{"compound": "triclinic WSe3 (tungsten triselenide)", "space_group": "P1, No. 1", "method": "r2SCAN+rVV10", "mean atomic volume [A^3/atom]": 22.7}
{"compound": "tetragonal ZnBaO", "space_group": "P4/nmm, No. 129", "method": "r²SCAN", "mean atomic volume [A^3/atom]": 19.2}
{"compound": "FeRuSi", "space_group": "Pnma", "method": "PBEsol", "mean atomic volume [A^3/atom]": 11.7}
{"compound": "orthorhombic Nb2ScZnN5", "space_group": "Pnma, No. 62", "method": "r²SCAN", "mean atomic volume [A^3/atom]": 12.0}